DFT results

GGA-PBEsol run on (101)-oriented alpha-cristobalite SiO2 with 4.9 Q3 Si-OH surface sites per nm², band of the bend of OH bonded to Hf and Si (one mode per cell) at the reacting site after the step O-Hf(OMe)3* + H2O → O-Hf(OH)(OMe)2* + MeOH (earlier: Hf(OMe)4 monomer binds at O-H and loses OMe as MeOH), 1.6 nm² cell (remark: not checked against measurements; the product may have lower forms; rough, from few k-points) finished: integrated IR absorption intensity per cell, summed over both in-plane polarisations = 320 km/mol